Task: estimate the HSE06 on r2SCAN geometries result for a Zn atom (bonded to 5 O; 2.50 Å from the defect) at an O vacancy holding two H (charge +2; as one H on metal and a hydroxyl; the missing O was bonded to 2 Ga and 2 Zn; nearest metals Zn at 1.5 Å, Ga at 1.9 Å, Zn at 2.2 Å, Ga at 2.3 Å and Ga at 3.3 Å) in In-Ga-Zn oxide (amorphous, 1:3:2 metal atomic ratio) (remark: such values missed their lab check; a learned potential made the glass).
Answer: zinc-67 quadrupolar coupling C_Q -15.3 MHz

Q: What does ωB97M-V//ωB97X-D3(BJ) give for the gas-phase dissociative electron attachment e⁻ + Ti(OtBu)4 → Ti(OtBu)3⁻ + OtBu (remark: not checked against measurements)?
A: The thermodynamic energy threshold E_thr at 0 K is 3.91 eV.

Task: estimate the ωB97X-D3(BJ) result for GeCl₄ + HN(CH₃)₂ → GeCl₃N(CH₃)₂ + HCl (gas-phase protonolysis).
Answer: newly formed Ge–N bond distance in product 1 1.80 angstrom, Mayer bond order between the newly bonded Ge and N atoms in the first product 1.08, Ge Hirshfeld charge (first product) 0.45 e, length of the new hydrogen–chlorine bond in the second reaction product 1.28 angstrom and MBO(H–Cl) for the new bond in the second product 0.99

Q: What does r2SCAN-D4/SMD//B3LYP-D4 give for Si-H bond oxidation of SiF₃-H by H₂O₂/NH₃ in water (3 further explicit waters, etchant at 1 mol/L, its parts already together, multistep oxidation) (remark: this method missed its lab check)?
A: The free-energy difference at 25 °C (first intermediate, an adduct, minus separated reactants) is -23.3 kJ mol⁻¹, the ΔG‡(TS2) with respect to the separated reactants for Si–O bond formation at 25 °C is -9.0 kJ mol⁻¹, the Gibbs energy ΔG of the 2nd intermediate (addition complex) relative to the infinitely separated reactants at 25 °C is -17.1 kJ mol⁻¹, the Gibbs energy of the third transition state relative to the separated reactants (H-O forms, Si-H breaks, O-O breaks and H transfer, 25 °C) is -1.9 kJ/mol and the Gibbs free energy change from the separated reactants to the product complex at 25 °C is -484.1 kJ mol⁻¹.

Task: estimate the LAK on r2SCAN geometries result for a hydroxyl's H at an O vacancy holding two H (charge +2) in In-Ga-Zn oxide (amorphous, 1:3:6 metal atomic ratio) (remark: such values missed their lab check, which had only other elements; a learned potential made the glass; some sites aren't minima in HSE06; some sites include a lasting rearrangement of the glass).
Answer: ²H C_Q magnitude (mean of 8 sites) 0.236 MHz, min abs(C_Q) for ²H over 8 sites 0.181 MHz, maximum magnitude of the ²H quadrupolar coupling constant C_Q over 8 sites 0.286 MHz and 1σ scatter of absolute ²H C_Q values over 8 sites 0.032 MHz

Task: estimate the HSE06 ΔSCF on r2SCAN+rVV10 geometries result for a surface Al atom (bonded to F and 3 N; 1.7 Å below the adsorbate-free surface's top heavy atom; one of 3 alike) beside intact adsorbed acetylacetone (enol) on AlN(0001), with three F for every four top Al atoms (coverage 1.00 per nm²) (remark: its lab check passed, but had no case like this; the slab has an unscreened polarization field; the slab's own field lowers the top's lines by roughly 0.55 eV against the substrate's; a bond of the surface opens).
Answer: Al 2p3/2 chemical shift referenced to the substrate's own Al 2p3/2 line -0.38 eV

Task: estimate the RPBE//r2SCAN+rVV10 result for (0001)-oriented GaN with NH₂ (θ = 0.75) and NH₃ (θ = 0.25) preadsorbed on separate top Ga atoms, plus HCl adsorbed at an areal density of 3.8 × 10¹⁴ cm⁻² (1.05 nm² cell) (remark: a rebuilt layer, which a real surface needn't reach; the polar slab has an unscreened field).
Answer: surface-modification-induced change in vacuum level relative to the electrostatic potential at the slab center 1.35 eV

Task: estimate the result of a mean-field microkinetic model on r2SCAN+rVV10//rev-vdW-DF2 (worse than guessing on published processes) for thermal ALD of ZrSi2 on Si-terminated ZrSi2(021) (axes c < a < b) from ZrF4, then SiH3CH3 (doses: 10 Pa for 2 s then 100 Pa for 10 s, with 5 s purges) (remark: this model missed its lab check; saturation is unsure, as dense layers rebuild the surface; no growth of ZrSi2, with solid ZrF4 favoured; that may be false, as this functional puts deposition too far uphill).
Answer: net Si GPC at 100 °C 0.00 atoms/nm² and net Zr GPC at 100 °C 0.00 atoms/nm²

Q: What does GGA-PBEsol give for a foreign Ru atom on the (110) crystal face of cubic W in #229 (unreconstructed, with the step along [1-11], on the vicinal (5 4 -1) surface with terraces 11.6 Å wide, one Ru per 8.2 Å of step, with Ru in place of a top-layer W atom at the step's foot) (remark: converged only to about 0.04 eV)?
A: The work function change relative to the clean surface is 0.00 eV.

Task: estimate the r²SCAN result for an ordered alloy with O on 1 of 16 Ge sites in Ge in Fd-3m (neutral Ge15O cell of symmetry Imm2, in shear on (111) along [11-2], other stresses relaxed) (remark: the cell distorts with no load, and only one orientation of that was followed).
Answer: relative change in shear-plane spacing at 1.4% shear strain 0.0 %, relative change in shear-plane spacing at 3.5% shear strain 0.0 %, relative change in shear-plane spacing at 7% shear strain 0.1 %, relative change in shear-plane spacing at 10.5% shear strain 0.2 %, relative change in shear-plane spacing at 14% shear strain 0.3 % and relative change in shear-plane spacing at 17.5% shear strain 0.4 %

Q: What does RPBE//rev-vdW-DF2 give for AlH3(N(CH3)3) adsorbed on Al-terminated θ-CuAl2(001) precovered with 2.2 Me-amd per nm² (1.83 nm² cell, Me-amd: N,N'-dimethylacetamidinate) (remark: the same calculation in rev-vdW-DF2 missed its lab check on clean surfaces; the layer has a lower arrangement that the search missed; the clean surface's cell may differ in width)?
A: The ΔE_ads relative to the clean surface (positive = weaker adsorption) is 1.76 eV.

Q: What does HISS give for an O vacancy with added NH near the interface of amorphous Al₂O₃ on amorphous InGaZnO₄ (6.4 Å into the amorphous InGaZnO4 from interface 1) (remark: one site in one model; shallow levels aren't counted; the passivant doesn't stay bonded at the defect; the defect moves or rebonds away from this site; includes a wider rearrangement of the stack; a more oxidized form may be more stable; its depth differs with its charge)?
A: The equilibrium charge state for E_F = E_VBM of a-InGaZnO₄ is 6 e.

Q: What does r2SCAN+rVV10 give for a Si atom (in Cl2HSi; bonded to H and 2 Cl, and to O of the surface) of reacted SiHCl3 (split into Cl2HSi (on Cu and O) and Cl (on Cu)) on clean Cu₂O(111) surface (coverage 0.81 per nm²) (remark: another termination may be more stable; the surface is metastable, as it has a lower form; includes a rearrangement of the slab; other products may be lower)?
A: The bond distance R(Si–H) is 1.46 angstrom, the shortest Si–Cl bond length is 2.02 angstrom, the max. Si-Cl bond distance is 2.14 angstrom, the interatomic distance of the Si-O bond (adsorbate to substrate) is 1.62 angstrom and the height z (z = 0 at the top heavy atom of the adsorbate-free surface) is 1.5 angstrom.

Q: What does GGA-PBEsol give for a single Zn adatom on β-Si3N4(10-10) with 4.5 NH2 and 4.5 NH per nm² (unreacted with the surface) (remark: the same calculation in r2SCAN+rVV10 missed its lab check)?
A: The adatom adsorption energy vs. free atom, sign chosen so that positive means bound is 0.11 eV.

Task: estimate the ωB97M-V//ωB97X-D3(BJ) result for the gas-phase silylation Ti(CH3)Cl3 + SiHCl3 → Ti(SiCl3)(CH3)Cl2 + HCl (remark: not checked against measurements).
Answer: ΔH_r(T = 298 K) 171.5 kJ mol⁻¹, reaction Gibbs energy Δ_rG at 100 °C and 1 bar 173.5 kJ mol⁻¹, reaction Gibbs energy Δ_rG at 200 °C and 1 bar 175.7 kJ mol⁻¹, reaction Gibbs energy Δ_rG at 300 °C and 1 bar 178.0 kJ mol⁻¹ and reaction Gibbs energy Δ_rG at 400 °C and 1 bar 180.4 kJ mol⁻¹

Q: What does r²SCAN give for an In atom (bonded to 5 O; 3.78 Å from the defect) at an O vacancy holding two H (charge +2; as one H on metal and a hydroxyl; the missing O was bonded to 1 In and 2 Ga; nearest metals Ga at 1.9 Å, In at 1.9 Å, Ga at 3.1 Å, Ga at 3.2 Å and Ga at 3.6 Å) in In-Ga-Zn oxide (amorphous, 2:3:1 metal atomic ratio) (remark: not checked against measurements; a learned potential made the glass; includes a lasting rearrangement of the glass; without the cell's charged background, about 0.2 eV higher per unit of positive charge; with the core hole its sign may differ)?
A: The initial-state chemical shift of the In 1s binding energy from its mean in the defect-free film is 0.05 eV and the initial-state ΔBE(In 1s) vs. the same atom without the defect is 0.09 eV.

Q: What does rev-vdW-DF2 give for a 180°-twisted CdI₂ bilayer with AbC CbA stacking (sites lettered from the bottom, anions in capitals) (remark: not checked against measurements; sensitive to the choice of valence shells)?
A: The total energy relative to the AbC AcB stacking is 77.76 meV per unit cell and the interlayer distance between facing atomic planes is 4.156 angstrom.

Q: What does TASK give for S-decorated O vacancy near the interface of amorphous SiO₂ on amorphous InGaZnO₄ (1.6 Å into the amorphous SiO2 from interface 1) (remark: one site in one model; one charge is only metastable; the same calculation in HSE06 missed its lab check)?
A: The (+2/0) charge transition level above the VBM of amorphous InGaZnO₄ is -0.15 eV and the (+1/0) charge transition level above the VBM of amorphous InGaZnO₄ is -0.41 eV.

Task: estimate the r2SCAN+rVV10 result for free-standing monolayer 1H-MoS₂ at 6% biaxial tension with two S vacancies, one in each face and as close as possible, plus one adsorbed Na atom (where it lands).
Answer: net atomic charge of Na from Bader analysis 0.89 e, Hirshfeld spin population of Na, N↑ − N↓ 0.01 μB, total magnetic moment 1 μB, distance of closest approach between Na and S atoms 3.06 angstrom and distance of closest approach between Na and Mo atoms 3.29 angstrom

Q: What does rev-vdW-DF2//r2SCAN+rVV10 give for the reaction HI(g) → I(surface) + 1/2 H2(g) on bare Al(100) following iodine adsorption, 12.6 × 10¹⁴ cm⁻² I added (1.27 nm² cell) (remark: r2SCAN+rVV10 missed its lab check; a lower structure may exist; a rebuilt layer, which a real surface needn't reach)?
A: The mean energy change of the reaction on going from zero to this coverage is -1.19 eV.

Task: estimate the rev-vdW-DF2//r2SCAN+rVV10 result for the etch reaction PdCl2(s) + 2 C2H6(g) → Pd(C2H5)2(g) + 2 HCl(g) of solid PdCl₂ in Pnnm (remark: only r2SCAN+rVV10 has a lab check's verdict).
Answer: overall reaction energy, normalized per atom removed 3.88 eV

Task: estimate the LAK on r2SCAN geometries result for an O atom (bonded to 4 Zn; 3.90 Å from the defect) at interstitial H (charge +1; as a hydroxyl; nearest metals Zn at 2.4 Å, Zn at 2.4 Å, Zn at 2.6 Å, Zn at 2.6 Å and In at 2.7 Å) in amorphous indium zinc oxide with an atomic In:Zn ratio of 1:5 (remark: such values missed their lab check; a learned potential made the glass).
Answer: ¹⁷O NMR quadrupolar coupling parameter C_Q -1.09 MHz

Q: What does r²SCAN give for an In atom (neighbours O at 2.07, 2.13, 2.17, 2.29 and 2.31 Å; H at 1.87 Å; nearest metal Zn at 3.22 Å; 1.87 Å from the defect) at an O vacancy holding two H (charge 0; as two H on metals; the missing O was bonded to 4 In; nearest metals In at 1.9 Å, In at 2.1 Å, In at 2.4 Å, In at 2.6 Å and In at 3.4 Å) in amorphous In-Zn oxide (In:Zn = 2:1) (remark: not checked against measurements; a learned potential made the glass; with the core hole its sign may differ)?
A: The initial-state chemical shift of the In 1s binding energy from its mean in the defect-free film is -0.28 eV and the initial-state ΔBE(In 1s) vs. the same atom without the defect is 0.38 eV.

Task: estimate the ωB97M-V//ωB97X-D3(BJ) result for an intermediate of the gas-phase ligand exchange Ru(acac)2(CO)2 + AlH3 → RuH(acac)(CO)2 + AlH2(acac) (singlet, with both the old and the new bonds; acac: acetylacetonate) (remark: not checked against measurements).
Answer: ΔH(298 K) relative to separated reactants -164.1 kJ mol⁻¹

Q: What does HSE give for a fluorine-on-antimony substitution in tetragonal GaAlSb₂ in #115 (an ordered alloy) (remark: spin-orbit coupling matters here, and is left out)?
A: The E(+2/0) - E_VBM is 0.33 eV and the E_CBM - E(+2/0) is 0.76 eV.

Task: estimate the r2SCAN molecular dynamics result for the recoil ejection of CuH from the surface of initially clean Cu(110) surface with H at a coverage of 1.4 × 10¹⁴ cm⁻² (kick along the outward normal to the group CuH as a whole with ligands that it shared with its neighbours, which has 7 Cu-Cu and 2 H-Cu bonds to the surface and whose Cu lies 0.51 Å below the highest atom, 0.72 nm² cell at 0 K) (remark: not checked against measurements).
Answer: estimated kinetic energy of outward center-of-mass motion of escaped CuH for a recoil of 4.787 eV 0.20 eV, estimated kinetic energy of outward center-of-mass motion of escaped CuH for a recoil of 5.348 eV 0.88 eV and estimated kinetic energy of outward center-of-mass motion of escaped CuH for a recoil of 6.305 eV 1.94 eV

Q: What does PBEsol on HSE06 geometries give for a magnesium–tin defect pair (Mg_{Zn}–Sn_{Zn}) in B4 ZnO (charge +1, spin 1/2, about Cs symmetry, nucleus: Zn with 4 O at 1.94 to 2.04 Å, 3.31 Å from the atom with the most spin, mean of 2 alike) (remark: probably depends on the cell's size; the isotropic part lacks core polarization)?
A: The ⁶⁷Zn Fermi contact parameter a is 15.3 MHz and the axial hyperfine parameter b(⁶⁷Zn) (where A∥ = a + 2b) is 0.18 MHz.

Task: estimate the rev-vdW-DF2 result for the reaction Ru(acac)2(CO)2* → Ru(acac)2(CO)* + CO* on Al-terminated RuAl(100) precovered with 14.9 Al per nm² (1.61 nm² cell, acac: acetylacetonate) (remark: this method missed its lab check on clean surfaces' barriers; the layer is metastable).
Answer: E_a,app (from the gas-phase reactant) -0.56 eV

Task: estimate the HSE06-D3(BJ)//r2SCAN+rVV10 result for the reaction Co* + F* + HCl(g) → CoCl* + HF(g) at a top Co atom (originally bonded to 5 F) on CoF₂ surface with (110) orientation (1.25 nm² cell) (remark: not checked against measurements).
Answer: reaction energy of ligand uptake -0.48 eV

Task: estimate the rev-vdW-DF2 result for gaseous Mn2(C7H12N3)2(C5H5)2 in the saturated vapor over solid Mn2(C7H12N3)2(C5H5)2 (C7H12N3 has SMILES C1CN=C2[N-]CCCN2C1) (molecular crystal, space group P-1, 1 formula unit per primitive cell) (remark: this method missed its lab check on differences between like compounds; melting and decomposition are ignored; this method overstates metal-organics' vapor pressures, on average over tenfold; the crystal's bond lengths may be wrong, to judge by measurements; a very soft mode may overstate the entropy and pressure; this functional's sublimation energies depend on the pseudopotentials).
Answer: mole fraction x at the 1 Torr vapor-pressure temperature 0.50

Q: What does GGA-PBEsol give for the band of the bend of OH bonded to two Zn (mixed with the twist of SiH2 bonded to two O; one mode per cell) at the reacting site after the step O-H* + O-SiH2(NHtBu)* → (O)2SiH2* + tBuNH2 (earlier: SiH2(NHtBu)2 binds at O-H and loses NHtBu as tBuNH2) on amorphous InGaZnO₄ with 6.9 OH/nm² (1.2 nm² cell) (remark: not checked against measurements; one small patch, and a learned potential made the glass; the product may have lower forms)?
A: The per-cell infrared absorption intensity for light polarized normal to the surface is 4.9 km/mol.

Q: What does r2SCAN on HSE06 geometries give for F on O's site next to Y on Hf's site in HfZrO4 in Pc (polar orthorhombic phase, Hf and Zr in alternate (001) planes, charge +1, spin 1/2, on the O site with 2 Hf and 1 Zr at a mean 2.11 Å, about C1 symmetry, nucleus: Zr with 7 O at 2.09 to 2.26 Å, 2.12 Å from the atom with the most spin) (remark: a lower, rearranged state exists; the sign means little, as η is near 1)?
A: The e²qQ/h (⁹¹Zr) is -15.4 MHz.